When a neutral missing Re atom (site 3 of 3) in Re₇B₃ [P6₃mc] (supercell size: 40 atoms) is calculated with GGA-PBE, the density of states within about 0.4 eV of the Fermi level is 0.538 states/eV per atom.

We ran DFT-LDA on Zn at a substitutional site in cobalt (Co) [Fm3̄m] (1 out of 27) and found that its density of states within about 0.4 eV of the Fermi level is 1.237 states/eV per atom, its spin polarisation near the Fermi level is -42.27 %, its net spin moment of the cell is 39.53 μB and its largest spin moment on one atom is 1.570 μB.

When a neutral missing Cu atom in TiCu [P4/nmm] (-1.5% biaxial strain in the (001) plane, 32-atom supercell) is calculated with DFT-LDA, the density of states within about 0.4 eV of the Fermi level is 0.599 states/eV per atom.

We ran GGA-PBEsol on Cu at the Ag position (3-fold site) in Ag₅Pb₂O₆ [P3̄1m] (1 out of 10) and found that its density of states within about 0.4 eV of the Fermi level is 0.143 states/eV per atom.

When VTa₂NbO₈ [Cmm2] is calculated with GGA-PBE, the density of states within about 0.4 eV of the Fermi level is 0.393 states/eV per atom, the spin polarisation near the Fermi level is 34.05 % and the largest spin moment on one atom is 2.134 μB.

When W substituting for Sc in SrScB4C4 [P4/m] (1 in 4) is calculated with GGA-PBE, the density of states within about 0.4 eV of the Fermi level is 0.069 states/eV per atom.

We ran GGA-PBEsol on N at the O position (site 1 of 2) in BaEuTi₂O₆ [P4/mmm] (doped with 16.7% nitrogen) and found that its density of states within about 0.4 eV of the Fermi level is 0.446 states/eV per atom, its spin polarisation near the Fermi level is 94.81 %, its net spin moment of the cell is 6 μB and its largest spin moment on one atom is 6.172 μB.

When a neutral In antisite on the Ca site (12-fold site) in CaIn [I4/mmm] (supercell size: 32 atoms) is calculated with GGA-PBEsol, the density of states within about 0.4 eV of the Fermi level is 0.481 states/eV per atom.

When TaTi3Si4 [Pmmm] is calculated with GGA-PBE, the density of states within about 0.4 eV of the Fermi level is 0.578 states/eV per atom.

When Al substituting for Zn in TiPdCdZn [Pmm2] (12.5% Al) is calculated with GGA-PBE, the density of states within about 0.4 eV of the Fermi level is 0.742 states/eV per atom.

When Co₂Ni₃Si₁₀ [C2/m] is calculated with r²SCAN, the density of states within about 0.4 eV of the Fermi level is 0.175 states/eV per atom.

When a neutral native C interstitial in MoSiC₂ [P6₃mc] (supercell size: 32 atoms) is calculated with GGA-PBEsol, the density of states within about 0.4 eV of the Fermi level is 0.410 states/eV per atom.

We ran r²SCAN on Pt at the Ni position (next to 3 In and 6 Th) in ThNiIn [P6̄2m] (doped with 16.7% platinum) and found that its density of states within about 0.4 eV of the Fermi level is 0.548 states/eV per atom.

When a neutral missing Hf atom (next to 3 C and 3 N) in Hf₃CN₂ [P3̄m1] (supercell size: 24 atoms) is calculated with vdW-DF-cx, the density of states within about 0.4 eV of the Fermi level is 0.162 states/eV per atom.

When N at the O position (4-fold site) in CaRhO₃ [Cmcm] (doped with 8.33% nitrogen) is calculated with r²SCAN, the density of states within about 0.4 eV of the Fermi level is 0.354 states/eV per atom, the spin polarisation near the Fermi level is -31.60 %, the net spin moment of the cell is 1.454 μB and the largest spin moment on one atom is 0.439 μB.

When C15 CaPd₂ is calculated with AM05, the density of states within about 0.4 eV of the Fermi level is 0.506 states/eV per atom.